First-principles data

According to PBE+D3(BJ), S(Se) (site 2 of 3) in ordered GaTe0.25Se0.75 [P3m1, #156] (1-in-12 replacement) has a substitution energy E_sub of -0.24 eV. According to r2SCAN+D3(BJ), Sb(Se) (next to 3 Ti) in MoTiS2Se2 [P3m1, #156] (1-in-8 replacement) has a substitution energy E_sub of 1.79 eV. According to PBE+D3(BJ), Ge(Ga) (site 2 of 2) in 3R-GaSe (1-in-14 replacement) has a substitution energy E_sub of 1.61 eV. At the SevenNet-l3i5 (machine-learned potential) level, F(O) (next to 1 Si and 2 Sn) in ordered Sn0.75Si0.25O2 [Cmmm, #65] (1-in-16 replacement) shows a substitution energy E_sub of -0.18 eV.